formula  case  theory  remark  ¹⁷O C_Q [MHz]
amorphous InGaZnO₄ generated with a cooling rate of 3 K/ps  O atom (bonded to 3 In and 1 Ga; 3.91 Å from the defect) at an O vacancy holding one H (charge -1; as H on metal; the missing O was bonded to 3 In; nearest metals In at 1.6 Å, In at 2.1 Å, In at 2.2 Å, Ga at 2.9 Å and Ga at 3.5 Å)  LAK on r²SCAN geometries  such values missed their lab check; a learned potential made the glass; metals trap two of the electrons, and in HSE06 such forms are almost never as stable as charge +1  -1.77